DFT results

K5CuSb2 (space group R-3m), S substituting for Sb, under +1.2% of biaxial strain in the (0001) plane (on the ordered crystal's own axes), 1 in 8 | PBEsol (remark: doubtful) | ΔE_sub: -0.49 eV
monoclinic Sc2GaAlO6 (space group Cm), neutral Sc-site vacancy (6-fold site), 30-site supercell, all Δμ = 0 relative to the elemental phases | SevenNet-l3i5 (machine-learned potential) | E_form: 10.92 eV
monoclinic ScGaInAlO6 (space group Cm) | WC (remark: doubtful: it includes the strain energy of another functional's geometry) | formation energy: -2.53 eV/atom
hexagonal ScAuGe (space group P6_3mc), neutral Ge antisite on the Au site, 36-atom supercell | r2SCAN | mean density of states in a window of roughly ±0.4 eV centred on E_F: 0.310 states/eV per atom